When an O atom (bonded to 1 Ga and 2 Zn; 3.71 Å from the defect) at interstitial H (charge +1; as a hydroxyl; nearest metals Ga at 2.3 Å, Zn at 2.5 Å, Zn at 2.5 Å, Ga at 2.9 Å and Ga at 3.1 Å) in a-GaZnO (Ga:Zn = 2:1) is calculated with DFT (r2SCAN) (remark: not checked against measurements; a learned potential made the glass; without the cell's charged background, about 0.2 eV higher per unit of positive charge; with the core hole its sign may differ), the O 1s BE shift (initial state only) vs. mean O BE of the defect-free film is -0.04 eV and the O 1s BE shift (initial state only, same atom, defective minus pristine) is 0.08 eV.
When an O atom (bonded to 3 Ga and 1 Zn; to 2 Ga and 1 Zn without the defect; 2.92 Å from the defect) at an O vacancy (charge +2; the missing O was bonded to 3 Ga; nearest metals Ga at 2.4 Å, Ga at 2.8 Å, Ga at 2.9 Å, Ga at 3.2 Å and Ga at 3.3 Å) in amorphous phase of In-Ga-Zn-O with 1:4:1 cation stoichiometry is calculated with DFT (r2SCAN) (remark: not checked against measurements; a learned potential made the glass; includes a lasting rearrangement of the glass; without the cell's charged background, about 0.2 eV higher per unit of positive charge; with the core hole its sign may differ), the O 1s BE shift (initial state only) vs. mean O BE of the defect-free film is 0.05 eV and the O 1s BE shift (initial state only, same atom, defective minus pristine) is 0.58 eV.
When an O atom (bonded to 3 In; 3.72 Å from the defect) at an O vacancy holding one H (charge -1; as H on metal; the missing O was bonded to 4 In; nearest metals In at 2.0 Å, In at 2.0 Å, In at 2.5 Å, In at 2.5 Å and Zn at 3.4 Å) in amorphous phase of In-Ga-Zn-O with 10:1:1 cation stoichiometry is calculated with DFT (r2SCAN) (remark: not checked against measurements; a learned potential made the glass; it may ionize in a larger cell; metals trap two of the electrons, and in HSE06 such forms are almost never as stable as charge +1; without the cell's charged background, about 0.2 eV higher per unit of positive charge; with the core hole its sign may differ), the O 1s BE shift (initial state only) vs. mean O BE of the defect-free film is -0.39 eV and the O 1s BE shift (initial state only, same atom, defective minus pristine) is -0.39 eV.
We ran DFT (r2SCAN) on an O atom (bonded to 1 In and 2 Ga; 2.78 Å from the defect) at an O vacancy holding two H (charge +2; as one H on metal and a hydroxyl; the missing O was bonded to 2 In and 1 Ga; nearest metals In at 2.0 Å, In at 2.1 Å, Ga at 2.8 Å, Ga at 3.0 Å and Ga at 3.4 Å) in amorphous In-Ga-Zn oxide (In:Ga:Zn = 3:2:1) (remark: not checked against measurements; a learned potential made the glass; without the cell's charged background, about 0.2 eV higher per unit of positive charge; with the core hole its sign may differ) and found that its O 1s BE shift (initial state only) vs. mean O BE of the defect-free film is 0.42 eV and its O 1s BE shift (initial state only, same atom, defective minus pristine) is -0.11 eV.
When an O atom (bonded to 1 In and 3 Zn; 3.04 Å from the defect) at interstitial H (charge +1; as a hydroxyl; nearest metals Zn at 2.5 Å, Zn at 2.5 Å, Zn at 2.5 Å, Zn at 2.6 Å and Zn at 2.8 Å) in amorphous phase of In-Ga-Zn-O with 5:1:6 cation stoichiometry is calculated with DFT (r2SCAN) (remark: not checked against measurements; a learned potential made the glass; includes a lasting rearrangement of the glass; without the cell's charged background, about 0.2 eV higher per unit of positive charge; with the core hole its sign may differ), the O 1s BE shift (initial state only) vs. mean O BE of the defect-free film is 0.07 eV and the O 1s BE shift (initial state only, same atom, defective minus pristine) is 0.20 eV.
We ran DFT (r2SCAN) on an O atom (bonded to 2 Ga and 1 Zn; 3.12 Å from the defect) at an O vacancy (charge 0; the missing O was bonded to 1 Ga and 2 Zn; nearest metals Ga at 1.5 Å, Zn at 1.6 Å, Zn at 2.5 Å, Ga at 3.2 Å and Ga at 3.5 Å) in a-GaZnO (Ga:Zn = 5:1) (remark: not checked against measurements; a learned potential made the glass; with the core hole its sign may differ) and found that its O 1s BE shift (initial state only) vs. mean O BE of the defect-free film is -0.32 eV and its O 1s BE shift (initial state only, same atom, defective minus pristine) is 0.25 eV.
We ran DFT (r2SCAN) on an O atom (bonded to 3 In and 1 Ga; 3.26 Å from the defect) at an O vacancy (charge +2; the missing O was bonded to 2 In and 1 Ga; nearest metals Ga at 2.0 Å, In at 2.0 Å, In at 2.5 Å, In at 3.4 Å and In at 3.4 Å) in amorphous In-Ga oxide (In:Ga = 2:1) (remark: not checked against measurements; a learned potential made the glass; without the cell's charged background, about 0.2 eV higher per unit of positive charge; with the core hole its sign may differ) and found that its O 1s BE shift (initial state only) vs. mean O BE of the defect-free film is 0.37 eV and its O 1s BE shift (initial state only, same atom, defective minus pristine) is 0.23 eV.
We ran DFT (r2SCAN) on an O atom (bonded to 4 In; 3.64 Å from the defect) at an O vacancy with one H 3.4 Å away (charge -1; as H on metal; the missing O was bonded to 3 In and 1 Zn; the metals nearest to the vacant site are In at 1.7 Å, In at 2.0 Å, In at 2.4 Å, In at 2.5 Å and Zn at 3.7 Å) in a-InZnO (In:Zn = 5:1) (remark: not checked against measurements; a learned potential made the glass; the structure isn't a minimum in HSE06; it may ionize in a larger cell; metals trap two of the electrons, and in HSE06 such forms are almost never as stable as charge +1; without the cell's charged background, about 0.2 eV higher per unit of positive charge; with the core hole its sign may differ) and found that its O 1s BE shift (initial state only) vs. mean O BE of the defect-free film is 0.40 eV and its O 1s BE shift (initial state only, same atom, defective minus pristine) is 0.11 eV.
When an O atom (bonded to 1 In, 1 Ga and 1 Zn; 2.81 Å from the defect) at interstitial H (charge +1; as a hydroxyl; nearest metals In at 2.7 Å, In at 2.8 Å, Zn at 2.8 Å, Zn at 2.8 Å and Ga at 3.1 Å) in amorphous phase of In-Ga-Zn-O with 2:1:3 cation stoichiometry is calculated with DFT (r2SCAN) (remark: not checked against measurements; a learned potential made the glass; includes a lasting rearrangement of the glass; without the cell's charged background, about 0.2 eV higher per unit of positive charge; with the core hole its sign may differ), the O 1s BE shift (initial state only) vs. mean O BE of the defect-free film is -0.05 eV and the O 1s BE shift (initial state only, same atom, defective minus pristine) is 0.00 eV.
We ran DFT (r2SCAN) on an O atom (neighbours Ga at 1.80 Å (which has 4 O), Ga at 1.93 Å (5 O), Ga at 1.93 Å (4 O); 3.21 Å from the defect) at interstitial H (charge -1; as H on metal; nearest metals Ga at 1.5 Å, Ga at 2.3 Å, Ga at 2.9 Å, Ga at 3.3 Å and In at 3.4 Å) in a-InGaO (In:Ga = 1:5) (remark: not checked against measurements; a learned potential made the glass; usually not the lowest form at this charge; without the cell's charged background, about 0.2 eV higher per unit of positive charge; with the core hole its sign may differ) and found that its O 1s BE shift (initial state only) vs. mean O BE of the defect-free film is 0.15 eV and its O 1s BE shift (initial state only, same atom, defective minus pristine) is -0.47 eV.
We ran DFT (r2SCAN) on an O atom (bonded to 3 In; 2.97 Å from the defect) at an O vacancy (charge 0; the missing O was bonded to 2 In and 1 Ga; nearest metals Ga at 1.6 Å, In at 1.8 Å, In at 2.5 Å, In at 3.3 Å and In at 3.5 Å) in amorphous phase of In-Ga-Zn-O with 4:1:1 cation stoichiometry (remark: not checked against measurements; a learned potential made the glass; with the core hole its sign may differ) and found that its O 1s BE shift (initial state only) vs. mean O BE of the defect-free film is -0.19 eV and its O 1s BE shift (initial state only, same atom, defective minus pristine) is 0.06 eV.
We ran DFT (r2SCAN) on an O atom (bonded to 5 In; 2.77 Å from the defect) at interstitial H (charge -1; as H on metal; nearest metals In at 1.8 Å, In at 2.0 Å, In at 2.9 Å, In at 3.1 Å and In at 3.1 Å) in glassy In2O3 (remark: not checked against measurements; a learned potential made the glass; usually not the lowest form at this charge; includes a lasting rearrangement of the glass; without the cell's charged background, about 0.2 eV higher per unit of positive charge; with the core hole its sign may differ) and found that its O 1s BE shift (initial state only) vs. mean O BE of the defect-free film is 0.07 eV and its O 1s BE shift (initial state only, same atom, defective minus pristine) is 0.15 eV.
We ran DFT (r2SCAN) on an O atom (bonded to 1 In and 3 Zn; 3.08 Å from the defect) at interstitial H (charge -1; as a hydroxyl; nearest metals In at 2.6 Å, Zn at 2.6 Å, In at 2.6 Å, In at 2.9 Å and Zn at 2.9 Å) in a-InZnO (In:Zn = 1:1) (remark: not checked against measurements; a learned potential made the glass; metals trap two of the electrons, and in HSE06 such forms are almost never as stable as charge +1; includes a lasting rearrangement of the glass; without the cell's charged background, about 0.2 eV higher per unit of positive charge; with the core hole its sign may differ) and found that its O 1s BE shift (initial state only) vs. mean O BE of the defect-free film is 0.15 eV and its O 1s BE shift (initial state only, same atom, defective minus pristine) is 0.08 eV.
We ran DFT (r2SCAN) on an O atom (bonded to 2 In and 1 Ga; 2.96 Å from the defect) at an O vacancy with one H 3.7 Å away (charge -1; as H on metal; the missing O was bonded to 1 In and 2 Ga; the metals nearest to the vacant site are In at 1.5 Å, In at 2.0 Å, In at 2.4 Å, In at 3.3 Å and Ga at 3.3 Å) in a-InGaO (In:Ga = 1:1) (remark: not checked against measurements; a learned potential made the glass; it may ionize in a larger cell; metals trap two of the electrons, and in HSE06 such forms are almost never as stable as charge +1; without the cell's charged background, about 0.2 eV higher per unit of positive charge; with the core hole its sign may differ) and found that its O 1s BE shift (initial state only) vs. mean O BE of the defect-free film is -0.23 eV and its O 1s BE shift (initial state only, same atom, defective minus pristine) is -0.04 eV.
We ran DFT (r2SCAN) on an O atom (bonded to 3 In and 1 Zn; 3.64 Å from the defect) at an O vacancy holding two H (charge 0; as two H on metals; the missing O was bonded to 4 In; nearest metals In at 2.1 Å, In at 2.3 Å, In at 2.4 Å, In at 2.8 Å and Zn at 3.7 Å) in a-InZnO (In:Zn = 2:1) (remark: not checked against measurements; a learned potential made the glass; with the core hole its sign may differ) and found that its O 1s BE shift (initial state only) vs. mean O BE of the defect-free film is 0.17 eV and its O 1s BE shift (initial state only, same atom, defective minus pristine) is -0.05 eV.
When an O atom (bonded to 4 Zn; 3.65 Å from the defect) at an O vacancy (charge +2; the missing O was bonded to 4 Zn; nearest metals Zn at 1.7 Å, Zn at 2.4 Å, Zn at 2.7 Å, Zn at 2.9 Å and In at 3.1 Å) in a-InZnO (In:Zn = 1:5) is calculated with DFT (r2SCAN) (remark: not checked against measurements; a learned potential made the glass; includes a lasting rearrangement of the glass; without the cell's charged background, about 0.2 eV higher per unit of positive charge; with the core hole its sign may differ), the O 1s BE shift (initial state only) vs. mean O BE of the defect-free film is 0.37 eV and the O 1s BE shift (initial state only, same atom, defective minus pristine) is 0.38 eV.